r2SCAN (VASP, relaxed) predicts that Al for Si in the film (site 4, with 6 Ti, 2 Ge and 2 Si as neighbours) at a contact of amorphous Ti0.62(Si,Ge)0.38 on Si0.5Ge0.5, sample 4 has an impurity segregation energy from the bulk of -0.22 eV, an electron Schottky barrier shift Δφ_Bn of 0.000 eV and a dopant-induced volume change of 1.81 Å3.

r2SCAN (VASP, on a learned potential's structure, cutoff ev: 450, mesh ang: 32, semicore: True) predicts that the (21-30) ruthenium grain boundary containing an interstitial oxygen impurity in cavity 1 has a segregation energy normalised per defect of -2.27 eV.

kinetic Monte Carlo on the mean of r2SCAN and BEEF-vdW gives oxygen on Rh_ML/Ru(0001) exposed to 3 L O2 at 400 K a θ_O of 0.26 ML.

r²SCAN predicts that substitutional Se on the Si site (site 1, 3 Ge and 1 Si neighbors) in the film of an amorphous Ti0.50(Si,Ge)0.50 contact on Si0.5Ge0.5 (wide sample 6) has a dopant-induced volume change of 10.3 Å3, an energy left over after taking out the dopant atom of 0.00031 eV and a size of the volume change retained after the dopant is taken out of 0.33 Å3.

kinetic Monte Carlo on BEEF-vdW (VASP) gives oxygen on Pt_ML/Ru(0001) exposed to 30 L O2 at 400 K a θ_O of 0.00 ML.

HSE06 (VASP, on relaxed structures, force limit: 0.028) gives B migration along the Si¹⁺–Si¹⁺–O path at the Si(110)/SiO2 interface (model A, entry 29, Si–Si bond length 2.38 Å, Si–O–Si bond angle 143°) a migration energy barrier of 1.27 eV.

the mean of r2SCAN and BEEF-vdW predicts that oxygen on Pt_ML/Ir(111) exposed to 3 L O2 at 400 K has an incremental adsorption energy per atom for the last O atoms of -0.64 eV and an average O adsorption energy of -0.57 eV.

HSE06 (VASP, free layers: 2, k points: 12, layers: 4) gives an oxygen adlayer on an Ir(111) slab at +1% strain with the second metal layer replaced by Ru a ΔE_ads(O, θ = 1/4 ML) of -1.54 eV and a change in work function at a coverage of 1/4 monolayer of 0.25 eV.